Computed values

the gas-phase reaction HfCpCl3 → HfCpCl2 + Cl / a collision-limit estimate on ωB97M(2)//PBE0-D3(BJ) (remark: not checked against measurements) / log10 of the upper-bound first-order rate constant (s⁻¹) in the high-pressure limit at 200 °C: -37.1 / log10 of the upper-bound first-order rate constant (s⁻¹) in the high-pressure limit at 300 °C: -27.8 / log10 of the upper-bound first-order rate constant (s⁻¹) in the high-pressure limit at 400 °C: -21.2
AlN in P63mc, ordered alloy with C on 1 of 8 Al sites, wurtzite structure, neutral Al7CN8 cell of symmetry Cm, in shear on (10-10) along [-12-10], other stresses relaxed / r2SCAN (remark: the cell distorts with no load, and only one orientation of that was followed) / elastic strain energy per atom at a shear strain of 19%: 102.2 meV atom⁻¹ / elastic strain energy per atom at a shear strain of 21%: 120.3 meV atom⁻¹ / elastic strain energy per atom at a shear strain of 24.5%: 139.5 meV atom⁻¹
hydrogenated amorphous silicon-carbon alloy (a-SiC:H) with 42 at.% H (model composition Si40C44H60), reaction Si-CH3 + HBr → Si-Br + CH4 of one molecule with one Si-CH3 bond, at one 1.89 Å bond picked for a low product, with the attacked Si bonded to 4 C, and the leaving C to 3 H and 1 Si at angles of 104°, 109° and 122° to the bond, in the product / r2SCAN+rVV10 (remark: the glass is a bond-switching model) / distance between the attacked Si and the Br of the molecule: 2.31 Å
pristine (-111) facet of m-HfO2, O atom (in C11H10Co2O5; bonded to C, and to Hf of the surface; one of 2 alike) of the adsorbed product of the step CCTBA → CO* + C11H10Co2O5* (CCTBA dissociates at its Co-C bond), adsorbed at an areal density of 0.76/nm² / r2SCAN ΔSCF on r2SCAN+rVV10 geometries (remark: not checked against measurements; the product may have lower forms; less sure, as electrons probably drifted into a level that the hole pulls down) / core-level O 1s binding-energy shift (relative to O bonded to C in gaseous CCTBA): -0.53 eV / final-state (screening) part of the O 1s shift (relative to O bonded to C in gaseous CCTBA): -1.19 eV
amorphous mixed oxide of indium, gallium and zinc in the atomic proportions 2:1:3, O atom (neighbours Ga at 1.98 Å (which has 5 O), Zn at 2.02 Å (6 O), In at 2.22 Å (5 O), In at 2.30 Å (6 O)), pristine structure from quench run 3, 1 eV line broadening, absolute energy scale set by the measured peak of ZnO / LAK with a full core hole on r2SCAN geometries (remark: such values missed their lab check; a learned potential made the glass) / O K-edge XANES onset energy at σ = 0.25 Mb: 531.63 eV / center of mass of the O K-edge XAS spectrum between 528 and 548 eV: 538.47 eV / position of the 1st of 3 absorption peaks at the O K edge: 533.0 eV / O K-edge absorption peak energy (2nd of 3 peaks): 535.3 eV / oxygen K-edge NEXAFS peak position (3rd peak out of 3): 539.3 eV
adsorbate-free Ru (0001) facet, C atom (in C2H6N; bonded to 3 H and N; one of 2 alike) of the adsorbed product of the step Hf(NMe2)4 → Hf(NMe2)3* + NMe2*, adsorbed at an areal density of 0.99/nm² / r2SCAN ΔSCF on r2SCAN+rVV10 geometries (remark: not checked against measurements; the product may have lower forms) / core-level C 1s binding-energy shift (relative to C bonded to 3 H and N in gaseous Hf(NMe2)4, a mean over 8 such atoms, after adding the adsorbate-free surface's work function): -0.59 eV / initial-state part of the C 1s shift (relative to C bonded to 3 H and N in gaseous Hf(NMe2)4, a mean over 8 such atoms, after adding the adsorbate-free surface's work function): 1.89 eV / final-state (screening) part of the C 1s shift (relative to C bonded to 3 H and N in gaseous Hf(NMe2)4, a mean over 8 such atoms, after adding the adsorbate-free surface's work function): -2.48 eV
single Ir atom adsorbed at a close-packed step of Nb(110) / PBEsol (remark: the same calculation in r2SCAN+rVV10 missed its lab check on barriers; the adatom is metastable, as it's lower once it enters or rearranges the surface) / activation energy for adatom hopping on the upper terrace: 0.571 eV / diffusion barrier for hopping along the lower step edge: 0.572 eV / step-descent barrier by hopping, from the upper step edge: 1.549 eV / Ehrlich–Schwoebel barrier for hopping (step-descent saddle energy minus terrace saddle energy): 1.044 eV / Ea for step descent by exchange (initial state at the upper step edge): 0.393 eV / EES (exchange), descent saddle relative to terrace saddle: -0.112 eV
H-terminated Ge(100)-(2×1) (one H per dimer atom), etch step (*Ge)2(*GeH)Ge(OH) + HF(g) → (*Ge)(*GeH)GeF(OH) + *GeH (HF breaking the Ge-Ge back bond), supercell cross-section 1.28 nm² / transition-state theory on RPBE//r2SCAN+rVV10 (remark: r2SCAN+rVV10 missed its lab check on barriers) / log10 of the reaction rate per free site in s⁻¹ from the gas phase at 1 Torr and 25 °C: -21.3 / log10 of the reaction rate per free site in s⁻¹ from the gas phase at 1 Torr and 250 °C: -11.2 / log10 of the reaction rate per free site in s⁻¹ from the gas phase at 1 Torr and 600 °C: -5.7 / common logarithm of the rate coefficient in s⁻¹ for crossing the barrier from the adsorbed state at 25 °C: -15.6 / common logarithm of the rate coefficient in s⁻¹ for crossing the barrier from the adsorbed state at 250 °C: -3.7
TiRu in Pm-3m, Cr diffusion by exchange with a vacancy, substituting for Ti, as a complex with a vacant Ti site / PBEsol on r2SCAN geometries (remark: the same calculation in r2SCAN missed its lab check; an upper bound) / Q at fixed vacancy concentration: 2.68 eV
bare Co(0001), surface Co atom (bonded to 9 Co, and to O of the adsorbate; 0.1 Å above the adsorbate-free surface's top heavy atom) beside intact adsorbed H2O, coverage 1.19 per nm² / r2SCAN ΔSCF on r2SCAN+rVV10 geometries (remark: its calibration, in a metal, may not carry over; about the mean of a spin-split line) / binding energy of the Co 2p3/2 photoemission line (zero at the Fermi level, calibrated using one measured line): 778.31 eV
Si2H6* on F-precovered Rh(111), 11.9 F nm⁻², cell cross-section 1.01 nm^2 / RPBE//rev-vdW-DF2 (remark: the same calculation in rev-vdW-DF2 missed its lab check on clean surfaces; an adsorbed state may be short-lived; it may split as it lands) / adsorption energy (negative values indicate binding): 0.47 eV
reactant complex of the gas-phase protolysis WOF4 + (CH3)3CNH2 → WO((CH3)3CNH)F3 + HF, total electron spin 0 / ωB97X-D3(BJ) / H–F separation for the bond created by the reaction: 2.57 Å / MBO of the H–F bond that forms in the reaction: 0.00
oxygen interstitial (O_i) in amorphous Ga-Zn oxide with Ga:Zn = 5:1, site hosting a peroxo group at defect charge 0, one O having Ga and Zn neighbors at 2.00 and 2.32 Å respectively, its partner two Ga at 1.89 and 1.93 Å / HISS (remark: a learned potential made the glass; not checked against measurements, and a related check on crystals missed; a single hole may be bound too weakly; one site in one model) / Ec − ε(0/-): 2.17 eV / Ec − ε(-/2-): 2.51 eV / ε(0/-) − Ev: 2.09 eV / ε(-/2-) − Ev: 1.74 eV
4H-SiC in P63mc, vanadium (V, which isn't a vacancy) on Si's site next to interstitial H, 4H polytype, charge -2, spin 1, on the quasi-cubic site of Si, about Cs symmetry, nucleus: C with 3 Si at 1.82 to 1.84 Å and 1 V at 2.07 Å, 2.07 Å from the atom with the most spin / HSE06 / ¹³C Fermi contact term a: -12.3 MHz / ¹³C anisotropic hyperfine parameter b (A∥ = a + 2b): 0.39 MHz / atomic spin population (Voronoi partitioning): -0.001 electrons / s-orbital spin population in the atom's PAW sphere: -0.004 electrons / net p-electron spin within the atom's projector augmented-wave sphere: -0.016 electrons
rutile TiO2 in P42/mnm, Rh on Ti's site, net spin 3 μB at charge +2 and 2 μB at charge +1 / r2SCAN (remark: depends on the cell's size; such values missed their lab check) / energy of the effective phonon mode at charge +2, 1D configuration coordinate for the +2/+1 transition: 31 meV / reorganisation energy λ for q = +1, starting at the q = +2 equilibrium geometry: 0.68 eV / SHR in charge state +1, from the geometry of charge state +2: 17 / energy of the effective phonon mode at charge +1, 1D configuration coordinate for the +2/+1 transition: 30 meV / FWHM at 0 K of the luminescence from electron capture by a centre of charge +2: 0.46 eV
amorphous mixed oxide of indium, gallium and zinc in the atomic proportions 1:2:1, O atom (bonded to 1 In and 2 Ga at 1.85 to 2.10 Å), quenched, defect-free, sample ID 6 / r2SCAN (remark: such values missed their lab check; a learned potential made the glass) / nuclear quadrupole coupling constant C_Q of ¹⁷O: 6.94 MHz / asymmetry parameter η of the electric field gradient tensor: 0.06
adsorbed Al(CH3)3I splitting into adsorbed Al(CH3)2I and CH3 on θ-CuAl2(101) (Al/Cu-terminated) / r2SCAN+rVV10//rev-vdW-DF2 (remark: this method puts whole depositions too far uphill; an adsorbate has partly split) / reaction energy with each species adsorbed separately: -0.74 eV
the gas-phase abstraction MoI4 + SiCl3 → MoI3 + SiCl3I / ωB97X-D3(BJ) / entropy of reaction at 298 K and 1 bar: 8.3 J/(mol K) / vibrational zero-point term in ΔrH: 1.7 kJ mol⁻¹
O vacancy in the vicinity of the a-SiO2/a-Y2O3 interface, a-SiO2 side, 5.6 Å from interface 1, site with 2 Si nearest neighbors / HSE06 (remark: one site in one model) / net spin moment of the cell at charge +1: 1 Bohr magnetons / closest Si–Si distance across the vacancy at charge +1: 3.76 Å / Hirshfeld spin on the main spin-bearing atom, Si, q = +1: 0.67 Bohr magnetons
planar-constrained hexagonal h-AlN with 16.7% of the cations replaced by Ca and 16.7% by Zr, in-plane cell vectors of the wurtzite phase's (0001) plane scaled by 0% biaxial strain, one special quasi-random Al32Ca8Zr8N48 cell / r2SCAN (remark: not checked against measurements) / energy above the wurtzite film: 315.4 meV per formula unit
amorphous ternary oxide containing gallium and zinc in a mole ratio of 1 to 5, O atom (bonded to 4 Zn at 1.94 to 2.12 Å), quenched, defect-free, sample ID 7 / r2SCAN (remark: such values missed their lab check; a learned potential made the glass) / nuclear quadrupole coupling constant C_Q of ¹⁷O: -2.41 MHz / asymmetry parameter η of the electric field gradient tensor: 0.44
polar o-Hf0.5Zr0.5O2 co-doped with cation-site La (3.12%) and anion-site H (1.56%), cell relaxed to zero stress, single Zr16Hf15LaO63H SQS, lowest-energy polarization inversion path found with no imposed uniformity, 32 f.u. / HSE06 on r2SCAN+rVV10 geometries (remark: not checked against measurements) / switching barrier Eb: 67.9 meV per formula unit
SiHI2–H bond-breaking step SiH2I2* → SiHI2* + H* on Si-terminated t-MoSi2(112) with 2.4 (CH3)3CN nm⁻² preadsorbed, cell cross-section 1.65 nm^2 / RPBE//rev-vdW-DF2 (remark: the barrier may be too low, as DFT didn't follow the whole path; the reactant is unbound in this method, so this means little) / transition-state energy relative to the adsorbed reactant: 0.91 eV
ScAl3 in Pm-3m, randomly distributed Ge_Al substitutional defects, Al-site fraction 16%, overall site fraction 12.0/100 / PBEsol / root mean square deviation (RMSD) of atomic positions from the lattice sites: 0.06 Å / max. principal strain vs. ideal crystal of equal volume, any cell, ±2 % points: 0.3 %